First-principles data

We ran r2SCAN+rVV10 on a single Nb adatom on free-standing graphene with a divacancy whose reconstruction gives three five-membered and three seven-membered rings (remark: this method missed its lab check) and found that its E_ads at the most favorable site, referenced to the isolated atom, positive for binding is 3.31 eV, its saddle-point energy for passing through, measured from the free-atom limit is -0.10 eV, its energy at the most stable site relative to bulk Nb is 3.45 eV, its energy of the penetration transition state referenced to bulk Nb is 6.66 eV, its ΔE at the most stable site, relative to an adatom on the defect-free sheet is -2.07 eV and its transition-state energy for passing through the sheet, relative to an adatom on the pristine sheet is 1.14 eV. When the C-P pair (interstitial C and P on Mo's site) in molybdenum (Im-3m) (supercell of 108 sites, pair distance 3.54 Å, 2 shared host neighbours, C with 6 neighbouring Mo) is calculated with PBEsol on rescaled r2SCAN geometries (remark: not checked against measurements; the interaction reaches far, so further shells and periodic images may matter), the E_bind (> 0 attractive, < 0 repulsive) is 0.117 eV. When one In atom on free-standing pristine monolayer 1H-MoS₂, at 6% biaxial tension is calculated with HSE06+rVV10 on r2SCAN+rVV10 geometries (remark: the same calculation in r2SCAN+rVV10 missed its lab check), the E_ads at the most favorable site, referenced to the isolated atom, positive for binding is 2.57 eV and the saddle-point energy for passing through, measured from the free-atom limit is 0.39 eV. When the O-O pair (O off-centre on a vacant Ni site) in nickel monosilicide (Pnma) (MnP structure type, 96-site cell, pair separation 4.72 Å (site separation 2.69 Å), no common host neighbour, each O with 3 Si neighbours) is calculated with DFT-r2SCAN (remark: not checked against measurements; may include binding to the vacancy beside O), the E_bind (> 0 attractive, < 0 repulsive) is -0.073 eV. We ran DFT-r2SCAN on the Co-F pair (Co on Cu's site and F on Cu's site) in Cu (Fm-3m) (108-site supercell, 4.05 Å apart, on lattice sites 3.57 Å apart, sharing no host neighbours) (remark: this method missed its lab check on indium's pairs in Cu and Ag; a lower filling of the d orbitals may be missing) and found that its E_bind (> 0 attractive, < 0 repulsive) is -0.037 eV. We ran RPBE on rescaled r2SCAN geometries on the Mn-H pair (Mn on Co's site and interstitial H) in Co (Fm-3m) (108-site supercell, 1.84 Å apart, sharing 4 host neighbours, H beside 5 Co) (remark: not checked against measurements) and found that its E_bind (> 0 attractive, < 0 repulsive) is 0.063 eV. We ran PBEsol on rescaled r2SCAN geometries on the Si-H pair (Si on Ru's site and interstitial H) in ruthenium (P6₃/mmc) (96-site supercell, pair separation 4.46 Å, 1 common host neighbor, H coordinated by 6 Ru) (remark: not checked against measurements) and found that its E_bind (> 0 attractive, < 0 repulsive) is 0.003 eV. We ran rev-vdW-DF2 on r2SCAN+rVV10 geometries on one Al atom on free-standing pristine monolayer 1T-PtSe2 (remark: the same calculation in r2SCAN+rVV10 missed its lab check; may not be converged; at its deepest site the atom has taken the place of one Pt, which it pushed off) and found that its E_ads at the most favorable site, referenced to the isolated atom, positive for binding is 3.81 eV. We ran PBEsol on rescaled r2SCAN geometries on the Cl-O pair (Cl off-centre on a vacant Al site and interstitial O) in copper dialuminide (I4/mcm) (θ phase, supercell of 96 sites, pair separation 2.93 Å, 2 common host neighbours, Cl coordinated by 3 Al + 2 Cu, O coordinated by 4 Al) (remark: not checked against measurements; the lone Cl has another site of nearly the same energy; may include binding to the vacancy beside Cl) and found that its E_bind (> 0 attractive, < 0 repulsive) is 0.388 eV. When one B atom on free-standing monolayer h-BN with a four-atom hole (one B and its three neighbours) is calculated with RPBE-D3(0) on r2SCAN+rVV10 geometries (remark: barely checked against measurements), the adsorption energy E_ads at the most favourable site (referenced to the free atom, positive means bound) is 3.48 eV and the energy of the deepest site relative to adsorption on the pristine sheet is -2.92 eV. We ran rev-vdW-DF2 on r2SCAN+rVV10 geometries on one Pb atom on free-standing monolayer 1T-SnS2 with two S vacancies, one in each face and as close as they can be (remark: the same calculation in r2SCAN+rVV10 missed its lab check) and found that its E_ads at the most favorable site, referenced to the isolated atom, positive for binding is 3.46 eV, its saddle-point energy for passing through, measured from the free-atom limit is -1.81 eV, its ΔE at the most stable site, relative to an adatom on the defect-free sheet is -0.82 eV and its transition-state energy for passing through the sheet, relative to an adatom on the pristine sheet is 0.84 eV. When the Mn-C pair (Mn on Ir's site and interstitial C) in iridium (Fm-3m) (supercell size: 108 sites) is calculated with DFT-r2SCAN (remark: not checked against measurements; the functionals find different magnetic states), the binding energy of the lowest-energy configuration found (positive = attractive) is 0.311 eV.